The Ga_Si–Co_i complex in Si (charge 0, spin 1, about C3v symmetry, nucleus: Si with 4 Si at 2.35 to 2.36 Å, 4.55 Å from the atom with the most spin, mean of 3 alike) was studied in PBEsol on HSE06 geometries (remark: the isotropic part lacks core polarization), where its ²⁹Si a_iso equals -2.48 MHz and its axial component b of the ²⁹Si hyperfine tensor (A∥ = a + 2b) equals -0.68 MHz.

Within harmonic transition-state theory on optB88-vdW//rev-vdW-DF2, the reaction C2H4* → CH2CH* + H* on Al/Ru-terminated RuAl(110) (remark: the same calculation in rev-vdW-DF2 missed its lab check on barriers) is found to have a log10(k1/s⁻¹), forward step, T = 200 °C of 10.7, a log10(k1/s⁻¹), forward step, T = 300 °C of 11.1, a log10(k1/s⁻¹), forward step, T = 400 °C of 11.4, a log10 of the reverse reaction rate per site in s⁻¹ at unit coverages and 300 °C of 9.1 and a log10 γ at 300 °C, γ = reaction probability per gas-surface collision of 0.0.

Within PBEsol on HSE06 geometries, a W_Al center in AlN (charge -1, spin 2, about Cs symmetry, nucleus: W with 4 N at 2.03 to 2.17 Å, part of the defect and with the most spin) (remark: transition-metal guests' couplings missed their lab check; sensitive to the k-mesh; the orbital term is left out, and may be large; the isotropic part lacks core polarization) is found to have a b(¹⁸³W) (hyperfine tensor with A∥ = a + 2b) of -10.6 MHz.

Within r2SCAN+rVV10, the band of the antisymmetric deformation of CH3 bonded to C (4 modes per cell) at the reacting site after the step O-H* + GaEt3 → O-GaEt2* + C2H6 on (-111) facet of monoclinic HfO2 hydroxylated to 2.3 terminal and 2.3 bridging OH sites per nm² (1.3 nm² supercell) (remark: such values missed their lab check in r2SCAN+rVV10; the product may have lower forms) is found to have an intensity-weighted harmonic frequency ΣI_iω_i/ΣI_i of 1484 1/cm and a harmonic frequency of the deuterated isotopologue (D replacing H) of 1070 1/cm.

Within ωB97M-V/SMD//B3LYP-D4 with no outer waters, the aqueous conversion of [Ni(C10H13N2O8)]⁻ (distorted octahedral, triplet, ligand bound by 2 amine N and 4 carboxyl O, protonated at carboxyl O) to [Ni(C10H13N2O8)(H2O)]⁻ (octahedral, triplet, ligand bound by 2 amine N and 3 carboxyl O, protonated at carboxyl O) (balanced by liquid water; ligand, in any protonation state: ethylenediaminetetraacetate) (remark: not checked against measurements) is found to have a standard-state Gibbs free energy change (25 °C) of 4.7 kJ mol⁻¹.

Within HSE06 + transition-state theory with a kT/h prefactor, a C₃≡Si• centre near the nitrided SiO2/4H-SiC interfaces on the polar faces (0.7 Å into the 4H-SiC from interface 1, the Si face, (0001), of 4H-SiC against nitrided SiO2, total charge 0, reaction: Si-H + HF → Si-F + H2) (remark: one path at one site in one model; not checked against measurements) is found to have a log10(k_forward [s⁻¹]), ZPE included, at 125 °C of -7.7 and a log10(k_forward [s⁻¹]), ZPE included, at 400 °C of 0.9.

Within RPBE//rev-vdW-DF2, the reaction of adsorbed Ni(CH3)Cl with adsorbed H to form adsorbed NiCl and adsorbed CH4 on the Al-terminated (100) facet of NiAl (remark: this method puts whole depositions too far uphill) is found to have a ΔE_rxn (species adsorbed separately) of 0.13 eV.

The O atom (of those within 4 Å) whose 1s level changes most at an O vacancy holding two H (charge 0) in amorphous InGaO_x (In/Ga = 1/5) was studied in HSE06 on r2SCAN geometries (remark: such values missed their lab check; a learned potential made the glass; some sites include a lasting rearrangement of the glass), where its absolute value of C_Q(¹⁷O), averaged over 8 sites equals 3.99 MHz, its minimum magnitude of the ¹⁷O quadrupolar coupling constant C_Q over 8 sites equals 1.81 MHz, its largest absolute ¹⁷O quadrupole coupling constant C_Q among 8 sites equals 5.68 MHz and its 1σ spread in the magnitude of C_Q(¹⁷O) across 8 sites equals 1.57 MHz.

the pre-reaction complex of the gas-phase ligand exchange AlF3 + BBr3 → AlBrF2 + BBr2F (calculated as a singlet) was studied in ωB97X-D3(BJ), where its Al–F distance (bond broken in the reaction) equals 1.65 Å, its Mayer bond order of the reaction's scissile Al–F bond equals 1.08, its B–Br distance (bond broken in the reaction) equals 1.94 Å, its Mayer bond order of the reaction's scissile B–Br bond equals 1.16, its Al–Br separation for the bond created by the reaction equals 2.58 Å and its Al-Br Mayer bond order (bond formed by the reaction) equals 0.41.

Within rev-vdW-DF2, AlH(CH3) on the Al-terminated (110) surface of Al3Ta precovered with 7.2 Br/nm² (1.4 nm² surface supercell) (remark: the surface itself rearranges; an adsorbed state may be short-lived; the layer has a lower arrangement that the search missed; may include a further rebuilding of the surface) is found to have a net charge of the adsorbed species by Bader analysis of 0.88 e, a work-function difference between the surface with and without the adsorbate of -0.39 eV and a maximum harmonic vibrational wavenumber of the adsorbate of 3047 1/cm.

Within PBEsol with a finer k-mesh on r2SCAN+rVV10 geometries, a shorted capacitor of polar (Pca21) Hf0.5Zr0.5O2 (111) between Rh(111) electrodes (6 cation planes thick, ordered alloy, fcc Rh strained to fit the film, abrupt single-domain model, polarization counted from cubic fluorite, with 1/2 F added for each outermost cation at its top interface, at the bottom electrode) (remark: the same calculation in r2SCAN+rVV10 missed its lab check; rough, as the potential in the film isn't linear; includes any change in the interface's bonding) is found to have an electron barrier change ΔΦn upon polarization switching (away from the electrode minus toward it) of 0.04 eV.

gaseous In(OAc)2 (name: bis(acetato)indium) was studied in G0W0@ωB97X-D3(BJ)//ωB97X-D3(BJ) (remark: not checked against measurements), where its IE of occupied level 1, numbered from the top with degenerate levels merged equals 8.4 eV, its IE of occupied level 2, numbered from the top with degenerate levels merged equals 10.6 eV, its IE of occupied level 3, numbered from the top with degenerate levels merged equals 11.0 eV, its IE of occupied level 4, numbered from the top with degenerate levels merged equals 11.3 eV, its IE of occupied level 5, numbered from the top with degenerate levels merged equals 11.6 eV and its IE of occupied level 6, numbered from the top with degenerate levels merged equals 13.0 eV.

The etch step *ZrF2 + *O + HF(g) + H2O(g) → *ZrF2-F + *O-H + H2O(g) (HF splitting its H-F bond over ZrF2 and O, with H2O as the proton's relay) on fluorinated monoclinic ZrO2(001), with 7.5 bridging F per nm² (1.07 nm² cell) was studied in r2SCAN+rVV10 (remark: not checked against measurements; no saddle was found; the barrier from the intact adsorbed state is unknown), where its reaction barrier relative to the initial structure of the pathway equals 0.00 eV and its effective barrier (largest energy rise from an earlier to a later state along the pathway, including desorption) equals 0.68 eV.

Within ωB97M-V/SMD//B3LYP-D4, bond-breaking attack by aqueous F⁻, with NH4⁺ present, on the Si–C bond of the low-k SiOCH model cluster Si(OH)2F–CH3 (1 M pre-complexed etchant, +3 explicit H2O, associative route) (remark: this method missed its lab check; the change with temperature is unreliable) is found to have a free energy of activation ΔG_act (80 °C, max. rise from reactants or any prior minimum) of 180.0 kJ mol⁻¹ and a base-10 logarithm of the per-bond Eyring rate in s⁻¹ at 80 °C and a pre-associated etchant concentration of 1 mol L⁻¹ of -13.8.

Cu on Zn's site next to a vacancy of O in wurtzite ZnO (space group P63mc) (net spin 0 μB at charge +1 and 1 μB at charge 0) was studied in HSE (remark: a lower electronic state was found; one charge is never the lowest (negative U); from an extrapolated curve; such values missed their lab check), where its lattice relaxation energy in charge state 0, starting from the relaxed structure of charge state +1 equals 1.44 eV.

Within ωB97X-D3(BJ), gaseous MnCp(CO)2(PF3)⁺ (doublet, cation of: dicarbonyl(cyclopentadienyl)(trifluorophosphine)manganese) is found to have a Hirshfeld spin population of the cyclopentadienyl (Cp) group of 0.01, a lowest integrated Hirshfeld spin density on a single carbonyl ligand of 0.04, a highest Hirshfeld spin population among the CO ligands of 0.05 and a Hirshfeld spin population on the trifluorophosphine ligand of -0.01.

A C atom (in C16H40N4Ta, which has no bond to the surface; bonded to 2 H, N and C; one of 6 alike) of reacted Ta(NtBu)(NEt2)3 (turned into C16H40N4Ta (with H from the slab, with no bond to the surface)) on β-Si3N4(0001) (6.0 OH/nm², 6.0 NH/nm²) (adsorption density 0.67 nm⁻²) was studied in PBEsol ΔSCF on r2SCAN+rVV10 geometries (remark: its lab check passed, but had no case like this; the surface is metastable, as it has a lower form; other products may be lower), where its C 1s BE (vs. E_vac of the adsorbate-free surface, one-point calibration to experiment) equals 291.60 eV.

A Co_Ge center in argutite (GeO2) (charge -2, spin 3/2, about D2h symmetry, nucleus: Co with 6 O at 2.01 Å, part of the defect and with the most spin) was studied in HSE, where its Voronoi atomic spin population ρ equals 2.718 electrons, its PAW-sphere s spin population of the atom equals 0.005 electrons, its p-orbital spin population in the atom's PAW sphere equals 0.010 electrons and its d-projected spin magnetization within the atom's PAW sphere equals 2.697 electrons.

A Co_Sn center in tetragonal rutile SnO2 (charge +1, spin 1, about C2v symmetry, nucleus: O with 1 Co at 1.99 Å and 2 Sn at 2.28 Å, 1.99 Å from the atom with the most spin) was studied in PBEsol on HSE06 geometries (remark: the ground state is unsure; another electronic state than HSE06's; not a gapped ground state in this method), where its isotropic hyperfine interaction with the oxygen-17 nucleus equals -6.27 MHz, its ¹⁷O anisotropic hfi parameter (A∥ − a)/2 equals -23.2 MHz, its ¹⁷O CQ equals 2.42 MHz and its Voronoi atomic spin population ρ equals 0.302 electrons.

Fe on Ga's site next to Li on Ga's site in β-Ga2O3 (space group C2/m) (charge -2, spin 5/2, on the Ga site with 6 O at a mean 2.00 Å and the Ga site with 6 O at a mean 2.00 Å, about C1 symmetry, nucleus: O with 1 Ga at 1.79 Å, 1 Fe at 1.86 Å and 1 Li at 2.06 Å, 1.86 Å from the atom with the most spin) was studied in r2SCAN on HSE06 geometries, where its ¹⁷O CQ equals -3.93 MHz and its Voronoi atomic spin population ρ equals 0.251 electrons.

the TS for the abstraction YCl3 + SiCl3 → YCl2 + SiCl4 in the gas phase (reaction path with spin multiplicity 2) was studied in ωB97X-D3(BJ), where its modulus of the imaginary frequency ω‡ equals 106 1/cm, its Y–Cl bond length for the shorter additional bond between the two reactants equals 2.68 Å, its Y-Cl Mayer bond index for the shorter of the additional bonds between the reactant fragments equals 0.47, its Y···Cl separation in the longer of the additional bonds joining the reactants equals 2.86 Å, its MBO(Y–Cl) for the longer additional inter-reactant bond equals 0.29 and its sum of Hirshfeld charges on the atoms of the first reactant equals -0.08 e.

the gas-phase dissociative electron attachment e⁻ + BMe2(NiPr2) → BMe2⁻ + NiPr2 was studied in B2GP-PLYP-D3(BJ)//ωB97X-D3(BJ) (remark: not checked against measurements), where its thermochemical threshold Eth(0 K) equals 5.10 eV.

Within harmonic transition-state theory on rev-vdW-DF2, CO loss from adsorbed Rh(hfac)(CO)2, Rh(hfac)(CO)2* → Rh(hfac)(CO)* + CO*, on Rh(111) at an B precoverage of 23.5 nm⁻² (1.57 nm² cell, hfac: hexafluoroacetylacetonate) (remark: this method missed its lab check on clean surfaces' barriers; the surface itself rearranges; the layer has a lower arrangement that the search missed; the barrier may be too high, as the path starts above the reactants' lowest state; the search may have missed a lower arrangement of the layer; may be too fast, as any rise to the separated fragments isn't counted) is found to have a log10(k1/s⁻¹), forward step, T = 200 °C of 6.4, a log10(k1/s⁻¹), forward step, T = 300 °C of 7.5 and a log10(k1/s⁻¹), forward step, T = 400 °C of 8.2.

the pre-reaction complex of the gas-phase silylation InF3 + SiH2Cl2 → In(SiHCl2)F2 + HF (calculated as a singlet) was studied in ωB97X-D3(BJ), where its In–F distance (bond broken in the reaction) equals 1.98 Å, its Mayer bond order of the reaction's scissile In–F bond equals 0.66, its H–Si distance (bond broken in the reaction) equals 1.46 Å, its Mayer bond order of the reaction's scissile H–Si bond equals 0.96, its In–Si separation for the bond created by the reaction equals 3.49 Å and its In-Si Mayer bond order (bond formed by the reaction) equals 0.00.

the reaction of adsorbed MoF6 with adsorbed Si to give adsorbed MoF5 and adsorbed SiF on Mo(321) pre-covered with 5.4 Si atoms per nm² (1.11 nm² surface supercell) was studied in harmonic transition-state theory on RPBE//rev-vdW-DF2 (remark: the barrier may be too low, as DFT didn't follow the whole path; DFT didn't follow the whole path; may be too fast, as any rise to the separated fragments isn't counted), where its common logarithm of the rate constant of the forward reaction in s⁻¹ per site, at 200 °C and unit coverages equals 6.8, its common logarithm of the rate constant of the forward reaction in s⁻¹ per site, at 300 °C and unit coverages equals 7.9 and its common logarithm of the rate constant of the forward reaction in s⁻¹ per site, at 400 °C and unit coverages equals 8.6.

the gas-phase dissociative electron attachment e⁻ + Cu(nacnac)(PF3) → Cu(PF3) + nacnac⁻ (nacnac: N,N'-dimethyl-2,4-pentanediiminato) was studied in B2GP-PLYP-D3(BJ)//ωB97X-D3(BJ) (remark: not checked against measurements), where its thermochemical threshold Eth(0 K) equals 3.10 eV.

Within LAK on r2SCAN geometries, an O atom (neighbours Ga at 1.87 Å (which has 4 O), Zn at 1.96 Å (4 O), Zn at 2.03 Å (4 O), Zn at 2.12 Å (4 O); 2.69 Å from the defect) at an O vacancy (charge +2; the missing O was bonded to 1 Ga and 2 Zn; nearest metals Zn at 2.3 Å, Zn at 2.6 Å, Ga at 2.9 Å, Zn at 3.1 Å and Zn at 3.1 Å) in amorphous Ga-Zn oxide (Ga:Zn = 1:2) (remark: such values missed their lab check; a learned potential made the glass) is found to have a C_Q(¹⁷O) of 2.51 MHz and an EFG asymmetry parameter η of 0.81.

gaseous La(OMe)2 (name: dimethoxolanthanum) was studied in binary-encounter-Bethe (BEB) theory on G0W0 levels//ωB97X-D3(BJ) (remark: not checked against measurements), where its total electron-impact ionization cross section at 50 eV equals 16.6 Å², its total electron-impact ionization cross section at 70 eV equals 17.1 Å², its total electron-impact ionization cross section at 100 eV equals 16.5 Å², its total electron-impact ionization cross section at 200 eV equals 13.0 Å², its total electron-impact ionization cross section at 500 eV equals 7.60 Å² and its total electron-impact ionization cross section at 1000 eV equals 4.61 Å².

Within HSE, an N atom (bonded to 3 Si at 1.65 to 1.78 Å; 2.8 Å from the defect's centre; 3.7 Å into the amorphous Si3N4 from the other interface) at an N vacancy (charge +1; 4.3 Å into the amorphous Si3N4 from the interface) in a stack of Si3N4/Si(001) stack (remark: one small model of the interface) is found to have a net charge on N from ground-state IAO population analysis of -1.07 e.

an O vacancy near the interface of SiO2 deposited on the polar faces of Al0.25Ga0.75N (SiO2/Al0.25Ga0.75N interface #2 (N-polar, (000-1)), 4.7 Å on the amorphous SiO2 side, bonded to 2 Si) was studied in HSE (remark: one site in one model; its rebonding leaves an atom further out short of a bond), where its net spin magnetic moment in charge state +2 equals 0.00 Bohr magnetons and its shortest distance between Si atoms on opposite sides of the vacancy, charge state +2 equals 4.65 Å.

The band of the antisymmetric C-H stretch of CH3 bonded to Si (4 modes per cell) at the reacting site after the step SiMe3(NMe2) → SiMe3* + NMe2* on clean MgO(100) (1.4 nm² supercell) was studied in HSE06-D3(BJ) (remark: such values missed their lab check in r2SCAN+rVV10; the product may have lower forms), where its intensity-weighted harmonic frequency ΣI_iω_i/ΣI_i equals 3132 1/cm.

Within optB86b-vdW, 6-layer WS2 in AbA CaC BcB CaC AbA BcB stacking (stacking sequence read from the bottom up, capital letters denote anions) (remark: not checked against measurements) is found to have an a (constrained to the monolayer lattice constant aML) of 3.168 Å, an electrostatic potential step Δφ across the slab (vacuum above minus below) of -57.8 mV and an out-of-plane polarization P_2D (positive upward) of -0.512 pC/m.